1. near-interface Si vacancy in HfO2/Si(001), 1.6 Å into the Si from interface 2, the lower (001) face of Si against HfO2, at a site bonded to 4 Si, Fermi level at the VBM of Si, against Si: r2SCAN (remark: one site in one model; a nearby site is lower; a lower state of another sort isn't counted; includes a wider rearrangement of the stack; not converged with the cell's size; not checked against measurements) formation energy (charge 0) 2.79 eV
2. a-In–Ga–Zn–O with cation ratio In:Ga:Zn = 3:1:1, hydroxyl's O at an O vacancy holding two H (charge +2): HSE06 ΔSCF on r2SCAN geometries (remark: a learned potential made the glass; without the cell's charged background, about 0.2 eV higher per unit of positive charge; some sites include a lasting rearrangement of the glass) core-level O 1s binding-energy shift (relative to its element's mean in the defect-free film, mean over 8 sites) 1.47 eV, core-level O 1s binding-energy shift (relative to its element's mean in the defect-free film, lowest of 8 sites) 0.52 eV, core-level O 1s binding-energy shift (relative to its element's mean in the defect-free film, highest of 8 sites) 2.02 eV